Crystal	Space group	System	experiment	Theory	Remark	Result
3C-SiC	-	-	-	GGA-PBE	-	total energy with respect to the P63mc structure 0.52 meV/atom
CuI	P3m1, trigonal	(0001) biaxial strain, ε = -1%	unstrained CuI (γ, F-43m): hole mass = 1.4 m_e	PBE+D3	-	harmonic mean of the directional hole effective masses 0.683 m0
SnCuAg2	P3m1, trigonal	pressure: 10 GPa	-	r²SCAN	-	cell volume per atom 17 Å³/atom
As	-	atomically thin sheet	-	GGA-PBEsol	-	CBM depth below vacuum 3.6 eV
Cu2Co8TaTi	R3m, rhombohedral	ε_[0001] = -1%, uniaxial	-	GGA-PBE	-	electronic density of states near the Fermi level (within about 0.4 eV) 1.233 states/eV per atom; degree of spin polarisation around EF -47.60 %; max. atomic spin moment ms 0.994 μ_B
ordered InHf0.5Zr0.5Si	P-3m1, trigonal	pressure: 6 GPa	-	GGA-PBE	-	electronic density of states near the Fermi level (within about 0.2 eV) 0.673 states/eV per atom
NiTiSi4	R-3m, rhombohedral	ε_[11-20] = -0.5%, uniaxial	-	r²SCAN	-	electronic density of states near the Fermi level (within about 0.2 eV) 0.312 states/eV per atom
SnSb2Te4	-	sheet, +1.5% biaxial strain in its plane	-	HSE06@PBE	-	E_vac − E_VBM 5.0 eV
Al4NiCo2Mn	Cmmm, orthorhombic	ordered, space group Cmmm, 43% unlike pairs	-	SevenNet-l3i5 (machine-learned potential)	-	ΔHf -0.6 eV atom⁻¹
CsCl-type RhIn	Pm-3m, cubic	-	a = 3.2 Å (CsCl type (B2))	GGA-PBEsol	-	density 11.14 g cm⁻³; average nearest-neighbour interatomic distance 2.763 Å; lattice parameter a 3.190 Å; mean distance between the indium site and the 8 closest atoms 2.763 Å
SnTi2PbO6	P4/mmm, tetragonal	-	-	HSE	-	calculated direct gap Eg,dir 2.347 eV
ordered Hf0.5Zr0.5Cl4	P-1, triclinic	(100) biaxial strain, ε = -3.6%	-	optB88-vdW	doubtful	harmonic mean of the directional hole effective masses 1.574 m0
Pb3ZrTi2O9	Pmm2	+2% biaxial strain in the (001) plane	-	GGA-PBE	doubtful	harmonic mean of the directional hole effective masses 0.583 m0
defect chalcopyrite Ga2HgSe4	-	-	smallest direct gap = 1.95 eV (thiogallate, 300 K, optical)	r²SCAN	-	calculated direct gap Eg,dir 1.382 eV
CoZrGeSi	Pm, monoclinic	-	-	PW91	-	electronic density of states near the Fermi level (within about 0.2 eV) 0.535 states/eV per atom
ordered Hf0.5Zr0.25Ti0.25O2	Pm, monoclinic	(001) biaxial strain, ε = -1.5%	-	MACE-MPA-0 (machine-learned potential)	-	cell volume per atom 11 Å³/atom